Simulation summary

[PBEsol] sinoite (disilicon dinitride oxide), biaxial ε_∥ = -4.5%, (010) plane (remark: without LO-TO splitting): maximum zone-center phonon frequency (no LO-TO splitting) = 1093 cm⁻¹
[PET-MAD-S 1.6 (machine-learned potential)] monoclinic scandium(III) selenide (C2/c): average κ_L at 300 K = 3.725 W m⁻¹ K⁻¹, mean κ_lat of the monoisotopic crystal at T = 300 K = 3.792 W m⁻¹ K⁻¹
[r²SCAN] monoclinic GaNb5 (P2/m), uniaxially strained by -0.75% along [100] (remark: without LO-TO splitting): maximum zone-center phonon frequency (no LO-TO splitting) = 242 cm⁻¹
[PET-MAD-S 1.6 (machine-learned potential)] In2GaAl2P5 (I-4m2): incompressibility = 73 GPa
[mBEEF] orthorhombic ZrHf3C2N2 (Cmmm): theoretical energy gap = 0.00 eV
[PBEsol] hexagonal hafnium lead carbide (P63/mmc): E_f = -0.70 eV atom⁻¹
[PET-MAD-S 1.6 (machine-learned potential)] Hf4Al2CB (P-3m1): frequency of the lowest Γ-point optical mode (negative values denote imaginary frequencies) = 50.81 cm⁻¹
[PBEsol] rhombohedral Ru2Mo3Cr (R-3m), biaxial ε_∥ = -2.4%, (11-20) plane: average DOS within approximately ±0.2 eV of the Fermi level = 0.705 states/eV per atom, E(ε) − E(0) = 25.36 meV per atom, direction-averaged in-plane stress σ_ip (positive for tension) = -11.87 GPa
[WC] tetragonal NbHf3C2N2 (P4mm): E_f = -1.33 eV atom⁻¹
[HSE06+D3(BJ)] hexagonal GaBNAs (P-6m2), biaxial ε_∥ = +0.5%, (0001) plane: theoretical direct gap E_g,dir = 0.630 eV
[HISS] rhombohedral Sn8Si7C (R3m): theoretical energy gap = 0.00 eV
[r²SCAN+D3(BJ)-ATM] rhombohedral AlLaB2O6 (R-3): frequency of the lowest Γ-point optical mode (negative values denote imaginary frequencies) = 110.2 cm⁻¹, mean high-frequency relative permittivity = 3.268, isotropically averaged refractive index n(λ → ∞) = 1.808, birefringence (n_e − n_o) = -0.079
[PBEsol] monoclinic Ra2Rb2S3 (C2/m): polycrystalline shear modulus in the Voigt-Reuss-Hill approximation = 8.65 GPa, VRH Young's modulus = 22.75 GPa, highest Gamma-point phonon wavenumber of the calculated cell = 208.1 cm⁻¹, isotropic Poisson ratio (VRH) = 0.316, polycrystalline longitudinal sound velocity = 2.806 km/s, isotropic aggregate V_S = 1.456 km/s
[LDA] L21 GaCo2Fe: frequency of the lowest Γ-point optical mode (negative values denote imaginary frequencies) = 224.4 cm⁻¹
[r²SCAN] coloradoite (mercury telluride), +3% [111] uniaxial strain, lateral dimensions fixed: theoretical energy gap = 0.00 eV [experiment: unstrained HgTe (zincblende, F-43m): band gap 0.0 eV (298 K, zero-gap, direct)]
[PET-OMAD-S (machine-learned potential)] fluorite-type Sn2Pt, biaxial ε_∥ = +1%, (111) plane: E(ε) − E(0) = 0.459 meV per atom, direction-averaged in-plane stress σ_ip (positive for tension) = 0.431 GPa
[PBEsol] Al2PSb (P-4m2), +2% biaxial strain in the (110) plane: E(ε) − E(0) = 5.739 meV per atom, direction-averaged in-plane stress σ_ip (positive for tension) = 1.867 GPa
[LDA] monoclinic Au5Ta (C2/m): average DOS within approximately ±0.2 eV of the Fermi level = 0.457 states/eV per atom
[PBEsol] monoclinic Mg3Te2S (Cc), biaxial ε_∥ = -0.75%, (001) plane (remark: without LO-TO splitting): maximum zone-center phonon frequency (no LO-TO splitting) = 322 cm⁻¹
[r²SCAN] trigonal KScTe2 (P-3m1): hole effective mass (harmonic mean over directions) = 0.311 m_e
[HSE06] tetragonal Al2NbCu (P4/mmm): average DOS within approximately ±0.2 eV of the Fermi level = 0.177 states/eV per atom, ⟨v_F⟩ = 8.531 10⁵ m/s
[revTPSS] Ta3PtN (Pm-3m): average DOS within approximately ±0.2 eV of the Fermi level = 0.705 states/eV per atom
[r²SCAN] tetragonal Ni5GeGa (P4/mmm): E_f = -0.14 eV atom⁻¹
[PET-OMAD-S+D3(BJ) (machine-learned potential)] monoclinic BiLaBa2O6 (C2/m): frequency of the lowest Γ-point optical mode (negative values denote imaginary frequencies) = 56.28 cm⁻¹